Ce at the Mo position in 2H-molybdenum ditelluride [No. 194] was studied in HSE06, where its shortest Ce–Te bond length, q = 0 equals 2.93 Å, its cerium displacement from the lattice site in the 0 charge state equals 0.03 Å, its shortest Ce–Te bond length, q = -1 equals 2.91 Å, its cerium displacement from the lattice site in the -1 charge state equals 0.01 Å, its shortest Ce–Te bond length, q = -2 equals 2.91 Å and its cerium displacement from the lattice site in the -2 charge state equals 0.00 Å.